Computed values

clean Ta(110), C atom (in C2H6Ga; bonded to 3 H and Ga, and to Ta of the surface) of the adsorbed product of the step GaMe3 → GaMe2* + Me*, adsorption density 0.81 nm⁻²; r²SCAN on r²SCAN+rVV10 geometries (remark: the product may have lower forms); Bader charge of C (ground state): -0.54 e; Bader charge of C (with the core hole, counting its charge): -1.27 e; adsorbate's gain of Bader electrons with the core hole (which overstates the charge transfer): 0.67
clean Co(0001), ordered monolayer of the phosphonic acid C12H24F3O3P (R-PO(OH)2 → RPO3H* + ½ H2, R = 12,12,12-trifluorododecyl), areal density 3.17 nm⁻², 1-molecule supercell; BEEF-vdW on rev-vdW-DF2 geometries (remark: not checked against measurements); reaction energy per molecule (from the uncoated surface and the gas, negative if favourable): -1.68 eV; work function of the uncoated surface: 5.13 eV
4H-carborundum [P6_3mc], carbon-sulfur pair (C_i–S_C), C(h) site, total magnetization 0 μ_B (q = 0) and 1 μ_B (q = -1); r2SCAN (remark: it has rearranged away from the named sites; such values missed their lab check); relaxation energy (charge 0, from the geometry of charge -1): 0.48 eV; Huang Rhys factor (charge 0, from the geometry of charge -1): 8.0; effective phonon energy (charge 0, along the 0/-1 configuration coordinate): 54 meV; effective phonon energy (charge -1, along the 0/-1 configuration coordinate): 52 meV; emission width at 0 K (hole capture at charge -1): 0.41 eV
α-cristobalite SiO2(101) with 4.9 single silanols per nm², band of the Si-O stretch of O bonded to Si and Zr (mixed with the Zr-O stretch of O bonded to Si and Zr; one mode per cell) at the reacting site after the step Zr-O-H* + HfCl4 → Zr-O-HfCl3* + HCl (earlier: ZrCl4 binds at O-H and loses Cl as HCl, then H2O replaces the grafted group's Cl with OH, releasing HCl (three times)), 1.6 nm² cell; r²SCAN+rVV10 (remark: not checked against measurements; the product may have lower forms); infrared intensity (per cell, field normal to the surface): 400 km/mol
reaction SiBr* + H* → HBr* + Si* on Si-terminated ZrSi2(021) (axes c < a < b); RPBE//rev-vdW-DF2 (remark: not checked against measurements); reaction energy (each species adsorbed separately): 1.68 eV
P-substituted anatase TiO2 with 4 of the Ti atoms replaced and 1 removed in every 16 formula units, most favorable arrangement found, P1 symmetry, no external stress; PBEsol (remark: not checked against measurements); lowest zone-center optical phonon (47-atom cell, no LO-TO splitting): 62 cm-1; highest zone-center optical phonon (47-atom cell, no LO-TO splitting): 1232 cm-1
amorphous Ga-Zn mixed oxide with a molar Ga-to-Zn ratio of 1:5, Zn atom (bonded to 4 O; 3.43 Å from the defect) at interstitial H (charge -1; as H on metal; nearest metals Zn at 1.6 Å, Zn at 1.6 Å, Zn at 2.8 Å, Zn at 2.9 Å and Zn at 3.2 Å); r2SCAN (remark: such values missed their lab check; a learned potential made the glass; usually not the lowest form at this charge; includes a lasting rearrangement of the glass); quadrupole coupling C_Q of ⁶⁷Zn: 24.5 MHz; field-gradient asymmetry η: 0.78
α-aluminum(III) oxide, hafnium-fluorine pair (Hf_Al–F_O), charge +1, spin 1/2, about C1 symmetry, nucleus: Al with 6 O at 1.81 to 1.99 Å, 3.55 Å from the atom with the most spin; PBEsol on HSE06 geometries (remark: the isotropic part lacks core polarization); isotropic ²⁷Al hyperfine coupling a: 28.9 MHz; axial ²⁷Al hyperfine coupling b (A∥ = a + 2b): 1.36 MHz
Mn substituting for Si at the (101) twin boundary in MnP-type NiSi, 1.98 solute atoms per nm²; LDA (remark: a lower structure may exist); magnetic moment of the Mn solute: 3.51 μB
ZrN [Fm-3m], free-standing 0.45 nm diameter [100] nanowire, 6 atoms per repeat, as Zr3N3, 300 K, current along the wire; PBEsol + non-self-consistent spin-orbit coupling on rescaled r²SCAN geometries (remark: not checked against measurements; run without spin, though it may be magnetic); ballistic conductance (Fermi level shifted by -0.2 eV): 1.00 G₀; ballistic conductance (Fermi level shifted by -0.1 eV): 1.02 G₀; ballistic conductance (Fermi level shifted by +0.1 eV): 1.98 G₀; ballistic conductance (Fermi level shifted by +0.2 eV): 2.01 G₀
interstitial F at the Σ3 (111)[1-10] symmetric tilt grain boundary in CsCl-type NiAl, most stable interstitial site that displaces no host atom, one solute atom per 0.57 nm²; r2SCAN (remark: not checked against measurements); segregation energy from an interstitial site in bulk NiAl (negative if bound): -1.43 eV
Mo(110)-(2×1)-O (θ = 1/2, 3-fold hollow sites), C atom (bonded to H and 2 C; one of 5 alike) of intact adsorbed benzaldehyde, adsorption density 0.89 nm⁻²; PBEsol ΔSCF on r²SCAN+rVV10 geometries (remark: not checked against measurements); core-level C 1s binding-energy shift (relative to C bonded to H and 2 C in gaseous benzaldehyde, a mean over 5 such atoms, after adding the adsorbate-free surface's work function): -1.72 eV
bilayer of GaSe-type GaInSe2 (Se-In-Ga-Se from the bottom) on SnSe2 in AbC BccB stacking, anion positions in capital letters, lowest plane first, strained to remove the lattice mismatch; HSE06-D3(BJ) on r²SCAN+rVV10 geometries (remark: not checked against measurements); electrostatic potential step (vacuum above minus below): 309.8 mV
interstitial H in amorphous In-Mg oxide (In:Mg = 5:1), 145-atom sample no. 6; HSE06 (remark: a learned potential made the glass; not checked against measurements; the RPA puts such levels lower in energy); transition level below conduction band (+1/-1, between each charge's most stable site, counting only the hydride at -1): -1.45 eV
CCCH2CH2C(O)O* → CCCH2CH2CO* + O* on Ir(100); rev-vdW-DF2 (remark: this method missed its lab check); activation barrier from the adsorbed reactant: 0.31 eV
amorphous Ga2O3 (a-Ga2O3), Ga atom (neighbours O at 1.85 and 1.88 Å; H at 1.71 Å; nearest metal Ga at 3.01 Å; 1.71 Å from the defect) with the most spin in its sphere at an O vacancy holding one H (charge 0; as H on metal; the missing O was bonded to 3 Ga; nearest metals Ga at 1.9 Å, Ga at 2.2 Å, Ga at 2.3 Å, Ga at 3.0 Å and Ga at 3.5 Å); r2SCAN (remark: not checked against measurements; a learned potential made the glass; this method's Ga and In couplings were 30 to 70% too small in two measured radicals; the isotropic part lacks core polarization; this form is never the stable one in HSE06); isotropic ⁶⁹Ga hyperfine coupling: 4263 MHz; principal ⁶⁹Ga hyperfine value (smallest in size): 4184 MHz; principal ⁶⁹Ga hyperfine value (middle in size): 4187 MHz; principal ⁶⁹Ga hyperfine value (largest in size): 4419 MHz
Ta5N6 [P63/mcm], interstitial Ga; PBEsol on r²SCAN geometries (remark: not checked against measurements); solution energy (against bulk Ga): 2.95 eV
amorphous In-Ga-Zn oxide (In:Ga:Zn = 2:1:2), In atom (bonded to 5 O; 2.83 Å from the defect) at interstitial H (charge +1; as a hydroxyl; nearest metals Zn at 2.5 Å, Zn at 2.6 Å, In at 2.8 Å, In at 2.8 Å and In at 3.2 Å); HSE06 on r²SCAN geometries (remark: such values missed their lab check, which had only other elements; a learned potential made the glass; includes a lasting rearrangement of the glass); quadrupole coupling C_Q of ¹¹⁵In: -227 MHz
tantalum(III) nitride [P-6m2], P bound to the Ta vacancy, nearest neighbors of P: 2 N; r²SCAN+rVV10 on rescaled r²SCAN geometries (remark: not checked against measurements; the small cell strains the interstitial, raising its energy); binding energy of interstitial P to the vacancy (positive if they attract, without zero-point energy): 5.85 eV; binding energy of interstitial P to the vacancy (positive if they attract, with zero-point energy from r2SCAN): 5.90 eV
polar orthorhombic (Pca21) HfO2 with In on 6.25% of the cation sites and compensating vacancies on 1.56% of the O sites, (111) film at -2% biaxial strain, one quasi-random Hf30In2O63 cell, uniform polarization reversal with oxygen crossing the cation planes, through Pbcm; PBEsol (remark: the same calculation in r2SCAN+rVV10 missed its lab check; real films switch at far lower fields); intrinsic coercive field from the path's steepest slope (forward): 22.0 MV/cm; intrinsic coercive field from the path's steepest slope (backward): 19.2 MV/cm
TaTiN2 [I4_1/amd], interstitial platinum diffusion, alloy with ordered site occupancies; r2SCAN (remark: not checked against measurements); migration barrier (along [100]): 1.27 eV; migration barrier (in all three dimensions): 1.42 eV; solution energy at the highest saddle (against bulk Pt): 10.08 eV; energy of the true interstitial above the lowest form, where it takes a host atom's site: 0.45 eV; migration barrier as a true interstitial, never resting on a host atom's site: 0.82 eV
HfO2:Sc (Pca2₁, 6.25% cation-site substitution, 1.56% of O sites vacant for charge balance), Hf30Sc2O63 SQS (one configuration), (111) film strained biaxially by 0%, collective polarization reversal with role reversal of polar and spacer layers; PBEsol (remark: not checked against measurements); switching barrier: 65.3 meV per formula unit; energy of the reversed state relative to the start, with the dopants left in place: 12.8 meV per formula unit; spontaneous polarization (half the charge switched along c): 50.8 μC/cm²
Ru/o-ZrO2/Ru stack in short circuit ((111)-oriented Pca2_1 film, (0001)-oriented metal), 6 cation planes thick, hcp Ru strained to fit the film, abrupt single-domain model, polarization counted from cubic fluorite, with 1/2 O removed and 1/2 F added for each outermost cation at its top interface, polarized toward the top interface; RPBE on r²SCAN+rVV10 geometries (remark: the same calculation in HSE06 missed its lab check); electron barrier (interface that the polarization points away from): 1.40 eV; electron barrier (interface that the polarization points toward): 1.53 eV; hole barrier (interface that the polarization points away from): 2.49 eV; hole barrier (interface that the polarization points toward): 2.36 eV
monoclinic hafnium(IV) oxide, zirconium-tantalum pair (Zr_Hf–Ta_Hf), charge -1, spin 1, about C1 symmetry, nucleus: Hf with 7 O at 2.04 to 2.26 Å, 3.4 Å from the atom with the most spin; DD-PBE0 on HSE06 geometries (remark: hardly checked against measurements for such a metal; the isotropic part lacks core polarization); isotropic ¹⁷⁷Hf hyperfine coupling a: 6.56 MHz; axial ¹⁷⁷Hf hyperfine coupling b (A∥ = a + 2b): -0.13 MHz